Calculated properties

rhombohedral AlB3N4 (space group #160) by HSEsol => calculated largest eigenvalue gap in the neighborhood of the Fermi level 4.221 eV, calculated energy gap between occupied and unoccupied states 4.221 eV
orthorhombic NaAuO2 (sodium aurate) (space group #63), (100) surface, 7.2 Å film by LDA (remark: doubtful: it includes the strain energy of another functional's geometry) => E_surf 0.4 J m-2
Zr5Ni2 (space group C2/c), (001) surface, 9.3 Å film by GGA-PBEsol => vacuum work function 3.7 eV
trigonal Li2UN2(11-20) surface (space group #164), 3.4 Å film by GGA-PBEsol => mean distance to the closest neighbouring atom 2.007 Å, slab thickness between the outermost nuclei 2.055 Å, minimum interatomic distance 1.982 Å
tetragonal HgZnSeTe (space group #115), copper dopant on a zinc site (Cu_Zn) (next to 4 Te), 1 in 8 by HSE => calculated largest eigenvalue gap in the neighborhood of the Fermi level 0.552 eV, calculated energy gap between occupied and unoccupied states 0.000 eV
orthorhombic Ga2AlPAs2(010) surface (space group #44), 17.8 Å film by HLE16 => E_vac − E_CBM 4.6 eV
hexagonal NbMoN2(11-20) surface (space group #194), 7.2 Å film by r²SCAN => mean distance to the closest neighbouring atom 2.102 Å, slab thickness between the outermost nuclei 5.743 Å, minimum interatomic distance 2.057 Å
HfTaNb2S8, tellurium dopant on a sulfur site (Te_S) (next to 2 Nb and 1 Ta) in a sheet, 1 in 24 by HSE (remark: doubtful: it includes the strain energy of another functional's geometry) => substitutional energy 0.9 eV